Calculated properties

Crystal & Case & Method & Remark & Result \\
\hline
silicon (100) surface in the 2×1 reconstruction with one fluorine atom at each end of every dimer & etch step (*Si)2SnF2 + HF(g) → (*Si)SnF3 + *SiH (HF breaking the Sn-Si back bond; once the site has reacted with 1 F2; Sn in place of the reacting Si atom), 1.18 nm² cell & transition-state theory on HSE06-D3(BJ)//r2SCAN+rVV10 & r2SCAN+rVV10 missed its lab check on barriers & log₁₀ of the barrier-crossing rate (s⁻¹ per free site) from the gas phase at 25 °C and 1 Torr -19.1; log₁₀ of the barrier-crossing rate (s⁻¹ per free site) from the gas phase at 250 °C and 1 Torr -9.7; log₁₀ of the barrier-crossing rate (s⁻¹ per free site) from the gas phase at 600 °C and 1 Torr -4.5; log10 of the rate constant in s⁻¹ for reaction from the adsorbed state at 25 °C -14.5; log10 of the rate constant in s⁻¹ for reaction from the adsorbed state at 250 °C -3.0; log10 of the rate constant in s⁻¹ for reaction from the adsorbed state at 600 °C 3.2 \\
α-cristobalite SiO$_{2}$(101) surface with a coverage of 4.9 F/nm² & etch step (*O)3SiF + CHF3(g) → (*O)2SiF2 + *OCHF2 (CHF3 breaking the Si-O back bond), 1.63 nm² cell & transition-state theory on HSE06-D3(BJ)//r2SCAN+rVV10 with a ωB97M-V cluster correction & r2SCAN+rVV10 missed its lab check on barriers & log₁₀ of the barrier-crossing rate (s⁻¹ per free site) from the gas phase at 25 °C and 1 Torr -44.9; log₁₀ of the barrier-crossing rate (s⁻¹ per free site) from the gas phase at 250 °C and 1 Torr -24.7; log₁₀ of the barrier-crossing rate (s⁻¹ per free site) from the gas phase at 600 °C and 1 Torr -13.8; log10 of the rate constant in s⁻¹ for reaction from the adsorbed state at 25 °C -37.5; log10 of the rate constant in s⁻¹ for reaction from the adsorbed state at 250 °C -16.4 \\